Simulation summary

compound & system & theory & distance from Sc to its nearest bonded neighbour at the lowest-energy domain-wall site [Å] & net Bader charge of Sc at its preferred position at the wall [e] & distance from Sc to its nearest bonded neighbour in the preferred domain [Å] & Bader atomic charge of Sc in the domain where it is most stable [e] \\
\hline
Sc in place of Ga at the 180° domain wall on (11-20) in wurtzite GaN & the armchair inversion boundary, charge 0, one defect per 114 Å² of wall & r2SCAN+rVV10 & 2.02 & 1.89 & 2.05 & 1.90 \\